Computed values

At the r2SCAN+rVV10 level, GeTe [P3m1, trigonal] shows a crystallographic density Dx of 5.417 g cm⁻³, an avg. NN distance rNN of 2.750 angstrom, a unit cell dimension a of 3.942 angstrom, a unit-cell parameter c of 4.562 angstrom and an average Te-site bond length (3 nearest neighbors) of 2.750 angstrom. Experiment gives GeTe (R3m) a density of 6.14 g/cm³.

At the r2SCAN level, CuTaAl6 [P4/mmm] (on the lattice of TiTaAl6) shows an avg. NN distance rNN of 2.705 angstrom and an average Cu-site bond length (12 nearest neighbors) of 2.790 angstrom.